DFT results

Hf(NH₂)F₄(ads) → HfF₄(ads) + NH₂(ads) on mixed-terminated (Hf/N) HfN(100); r2SCAN+rVV10//rev-vdW-DF2 (remark: this method puts whole depositions too far uphill); reaction energy with each species adsorbed separately: 1.05 eV
Ni(NO)* dissociation to Ni* + NO* over Al-terminated Ni₂Al₃(101̄1); RPBE//rev-vdW-DF2 (remark: this method puts whole depositions too far uphill; a ligand is bound by another atom than usual); reaction energy with each species adsorbed separately: -0.99 eV
hydrogen loss from adsorbed SiH₂Cl₂ (SiH₂Cl₂* → SiHCl₂* + H*) on the Si-terminated C54-TiSi₂(111) slab carrying 4.4 preadsorbed CH₃CH(CH₃)O/nm², supercell area of 1.36 nm²; r2SCAN+rVV10//rev-vdW-DF2 (remark: not checked against measurements; the surface itself rearranges; the layer rearranges into a lower form than its reference; an adsorbed state may be short-lived; the layer rearranges into a higher form than its reference, and a lower one may exist; the layer has a lower arrangement that the search missed; the search may have missed a lower arrangement of the layer); reaction energy with each species adsorbed separately: 0.45 eV
Ge(001) surface with a 2×1 surface unit cell and H termination, reaction GeH4(g) + H* → GeH3* + H2(g) (exchange with a surface group; the molecule's Ge atom gives one of its own H atoms to the leaving group, and takes the surface's) at a surface Sn atom next to Ge, 2.56 nm² supercell; r2SCAN+rVV10 (remark: not checked against measurements; the path's product lies well above the lowest); overall reaction energy, from separated reactants to separated products: 0.55 eV; reaction energy ΔE, separated reactants → adsorbed products (before desorption): 0.50 eV; desorption energy of the volatile product: 0.05 eV
OC(O)CCO(a) → CC(O)O(a) + CO(a) on the iridium (100) surface; rev-vdW-DF2 (remark: not checked against measurements); reaction energy with each species adsorbed separately: -0.95 eV
the reaction ZrCl* + H* → Zr* + HCl* on Al-terminated D023-ZrAl3(110); rev-vdW-DF2 (remark: this method puts whole depositions too far uphill); reaction energy with each species adsorbed separately: 2.61 eV
reaction Al(N(CH3)2)(Me-amd)* → Al(Me-amd)* + N(CH3)2* on Al/Cu-terminated θ-CuAl2(101), Me-amd: N,N'-dimethylacetamidinate; RPBE//rev-vdW-DF2 (remark: this method puts whole depositions too far uphill); reaction energy with each species adsorbed separately: 0.40 eV
Ru(101̄0) bearing 4.4 terrace F per nm², etch step *RuF2 + *F → RuF3(g) (the Ru is an adatom, and takes F from the terrace), 0.92 nm² supercell; RPBE//r2SCAN+rVV10 (remark: not checked against measurements; its electronic state is in doubt; r2SCAN+rVV10's magnetism here may be an artefact); ΔE_rxn (to adsorbed products): 0.04 eV
Ge(110) with a single fluorine atom chemisorbed on each first-layer germanium atom, etch step (*Ge)GeF3 + *Ge-F → *Ge + *Ge + GeF4(g) (GeF4 leaving, with a neighbour's F; once the site has reacted with 2 F2), cell area 1.36 nm²; r2SCAN+rVV10 (remark: not checked against measurements; the atom is taken from another neighbour than the equation's); reaction energy (to the separated products, at the best site found): 0.48 eV
RuO₂(110) at zero adsorbate coverage, etch step XeF2(g) → 2 F (each on 1 Ru) + Xe (near the surface, with no covalent bond to it) (XeF2 breaking its Xe-F bond), 1.18 nm² supercell; rev-vdW-DF2//r2SCAN+rVV10 (remark: not checked against measurements; its electronic state is in doubt; r2SCAN+rVV10's magnetism here may be an artefact); reaction energy referenced to the separated reactants: -4.94 eV
vitreous HfSiO₄, reaction Si-O + HCl → Si-Cl + H-O of one molecule with one Si-O bond, attack on Si bonded to 4 O, cleaving one typical 1.62 Å bond to O that bridges 2 Si at 138°; r2SCAN on r2SCAN+rVV10 geometries (remark: the same calculation in r2SCAN+rVV10 missed its lab check on reaction energies; a learned potential made the glass; other bonds change too; the search is unsure in glasses with a metal; the attacked bond doesn't fully break); ΔE_r with respect to the isolated gas molecule and the empty glass host (exothermic if < 0): 1.80 eV
vitreous SrTiO₃, reaction Sr-O + HF → Sr-F + H-O of one molecule with one Sr-O bond, at a representative 2.66 Å Sr–O bond, with the attacked Sr coordinated by 6 O, and the leaving O by 1 Ti and 3 Sr at 96°, 98° and 107° to that bond; r2SCAN on r2SCAN+rVV10 geometries (remark: the same calculation in r2SCAN+rVV10 missed its lab check on reaction energies; a learned potential made the glass; other bonds change too; the search is unsure in glasses with a metal; the molecule falls apart with no barrier); ΔE_r with respect to the isolated gas molecule and the empty glass host (exothermic if < 0): -0.89 eV
hydroxylated alpha-Al₂O₃ (0001) surface with 15.3 bridging OH groups per square nanometre, reaction O-H* + Ni(acac)2 → O-Ni(acac)* + Hacac (first ligand exchange), 1.37 nm² supercell; HSE06-D3(BJ)//r2SCAN+rVV10 (remark: not checked against measurements); overall reaction energy, from separated reactants to separated products: -0.25 eV; best-site reaction energy including product desorption, from separated reactants to separated products (best of the sites found): -0.43 eV; reaction energy ΔE, separated reactants → adsorbed products (before desorption): -1.37 eV; desorption energy of the volatile product: 1.12 eV
decomposition of adsorbed Rh(hfac)(CO) to adsorbed Rh(CO) and adsorbed hexafluoroacetylacetonate on Rh(100), hfac: hexafluoroacetylacetonate; r2SCAN+rVV10//rev-vdW-DF2 (remark: this method puts whole depositions too far uphill); reaction energy with each species adsorbed separately: 0.34 eV
amorphous GeSe2, reaction Ge-Se + HF → Ge-F + H-Se of one molecule with one Ge-Se bond, lowest found in a search over such bonds; PBE0-D3(BJ) on r2SCAN+rVV10 geometries (remark: the same calculation in r2SCAN+rVV10 missed its lab check on reaction energies; a learned potential made the glass); ΔE_r with respect to the isolated gas molecule and the empty glass host (exothermic if < 0): -0.10 eV
reaction Si₃H₈* → SiH₃SiH₂* + SiH₃* on the Co/Si termination of CoSi(100) precovered by iPr-amd at 1.3 per nm², 1.56 nm² cell, iPr-amd: N,N'-diisopropylacetamidinate; rev-vdW-DF2 (remark: not checked against measurements; an adsorbate has partly split; an adsorbed state may be short-lived; it may split as it lands); reaction energy with each species adsorbed separately: -0.87 eV
elementary step CHNH₂* + * → CNH₂* + H* on Mo₅Si₃(110) with Si termination; r2SCAN+rVV10//rev-vdW-DF2 (remark: not checked against measurements); reaction energy with each species adsorbed separately: -0.39 eV
amorphous SiO2 with one OH group to six Si (modelled as Si36O75H6), reaction Si-OH + HBr → Si-Br + H2O of one molecule with one Si-OH bond, at one 1.62 Å bond picked for a low transition state, with the attacked Si bonded to 4 O, and the leaving O to 1 H and 1 Si at an angle of 124° to the bond; rev-vdW-DF2 on r2SCAN+rVV10 geometries (remark: the same calculation in r2SCAN+rVV10 missed its lab check on reaction energies; the glass is a bond-switching model); overall reaction energy from the separated molecule and glass to the reacted glass and gaseous by-product (negative if exothermic): 0.15 eV
loss of one H atom from adsorbed CH₂CNCCH₂ to the Co/Si-terminated CoSi₂(110) surface, leaving CH₂CNCCH* and H*; optB88-vdW//rev-vdW-DF2 (remark: not checked against measurements); reaction energy with each species adsorbed separately: 0.57 eV
TaBr* decomposition into Ta* and Br* on the Al-terminated (110) surface of Al₃Ta precovered with 2.9 I atoms per nm², supercell area of 1.4 nm²; RPBE//rev-vdW-DF2 (remark: this method puts whole depositions too far uphill; an adsorbed state may be short-lived); reaction energy with each species adsorbed separately: 0.06 eV
reaction Ru(acac)2* → Ru(CH3C(O)CHC(CH2)O)(acac)* + H* on Al/Ru-terminated RuAl(110), acac: acetylacetonate; r2SCAN+rVV10//rev-vdW-DF2 (remark: this method puts whole depositions too far uphill; the slab's lower magnetic state isn't used); reaction energy with each species adsorbed separately: -0.18 eV
4H-SiC(0001̄):H (1 ML, one H per top C atom), etch step (*Si)3CH + OH(g) → (*Si)3C• + H2O(g) (OH• taking H), 0.98 nm² supercell; HSE06-D3(BJ)//r2SCAN+rVV10 (remark: not checked against measurements; on the hexagonally stacked one of this polytype's two terraces); net reaction energy including product desorption, relative to the separated reactants: -0.82 eV; reaction energy before product desorption, relative to the separated reactants: -1.13 eV; energy to desorb the gaseous product: 0.31 eV
Al(Me-amd)(CH₃) dissociation on Al-terminated NiAl(100) (Al(Me-amd)(CH₃)* → Al(CH₃)* + Me-amd*), Me-amd: N,N'-dimethylacetamidinate; rev-vdW-DF2 (remark: this method puts whole depositions too far uphill); reaction energy with each species adsorbed separately: -0.20 eV
vitreous GeSe, reaction Ge-Ge + NH3 → Ge-NH2 + H-Ge of one molecule with one Ge-Ge bond, on average for 3 bonds taken as representative; PBE0-D3(BJ) on r2SCAN+rVV10 geometries (remark: the same calculation in r2SCAN+rVV10 missed its lab check on reaction energies; a learned potential made the glass; many such bonds gave no path; at some sites the attacked bond doesn't fully break; at some sites it includes a lasting rearrangement of the glass); ΔE_r with respect to the isolated gas molecule and the empty glass host (exothermic if < 0): 1.78 eV
Si0.5Ge0.5(100)-(2×1), with one Cl on each dimer atom, etch step (*Si)2SiCl2 + H(g) → (*Si)SiHCl2 + *Si• (H• breaking the Si-Si back bond; once the site has reacted with 1 Cl2), at a site with one Si that starts bonded to Cl at 2.04, Cl at 2.06, Si at 2.33 and Si at 2.33 Å, whose 2.33 Å bond breaks, 1.22 nm² cell; rev-vdW-DF2//r2SCAN+rVV10 (remark: not checked against measurements; includes the strain of a crowded layer; one random arrangement of the alloy); ΔE_rxn from isolated reactants to product: -2.00 eV
reaction Si3H8* → SiH3SiHSiH3* + H* on Si-terminated MnP-type RhSi(011) (axes b < a < c) precovered with 4.4 CH2CHCH2 per nm², supercell area of 1.58 nm²; r2SCAN+rVV10//rev-vdW-DF2 (remark: not checked against measurements; the layer rearranges into a higher form than its reference, and a lower one may exist; a pose with a barely broken bond is lower; an adsorbed state may be short-lived); reaction energy with each species adsorbed separately: -0.75 eV
the reaction SiH3CH3* → SiH2CH3* + H* on Si-terminated NiSi2(111) precovered with 5.2 CH3 per nm², 1.15 nm² cell; rev-vdW-DF2 (remark: not checked against measurements); reaction energy with each species adsorbed separately: -0.45 eV
H loss from adsorbed AlH(CH₃)₂ to give Al(CH₃)₂* and H* on the Al/Ir termination of IrAl(110) after preadsorption of 9.8 F atoms nm⁻², supercell area of 1.02 nm²; RPBE//rev-vdW-DF2 (remark: this method puts whole depositions too far uphill; the surface itself rearranges; the layer rearranges into a higher form than its reference, and a lower one may exist; an adsorbed state may be short-lived; it may split as it lands; the layer has a lower arrangement that the search missed; the search may have missed a lower arrangement of the layer; may include a further rebuilding of the surface); reaction energy with each species adsorbed separately: -0.39 eV
adsorbed AlH₂Cl → adsorbed AlHCl + adsorbed H on η2-CuAl(001) with Al/Cu termination, lattice axes labelled so that b < c < a; RPBE//rev-vdW-DF2 (remark: this method puts whole depositions too far uphill); reaction energy with each species adsorbed separately: 0.14 eV
SiH₃CH₃* → CH₃* + SiH₃* on I-precovered, Si-terminated Mo₃Si(110) (5.9 I/nm²), supercell area of 1.35 nm²; optB88-vdW//rev-vdW-DF2 (remark: not checked against measurements; an adsorbed state may be short-lived); reaction energy with each species adsorbed separately: 1.51 eV
reaction CH₃C(CH)O* + O* → CH₃C(C)O* + OH* on the Pt(111) surface; r2SCAN+rVV10//rev-vdW-DF2 (remark: not checked against measurements); reaction energy with each species adsorbed separately: -0.03 eV
loss of one H atom from adsorbed CH₂ to the Si/Ti-terminated Ti₅Si₃(0001) surface, leaving CH* and H*; r2SCAN+rVV10//rev-vdW-DF2 (remark: not checked against measurements; run without spin, with rev-vdW-DF2's change with spin added; the program warned about an electronic state); reaction energy with each species adsorbed separately: -1.10 eV